Co2Pd2Cu3 (space group Imm2) by EAM (force field) (remark: without LO-TO splitting) => highest phonon wavenumber at q = 0 (without LO–TO splitting) 258 1/cm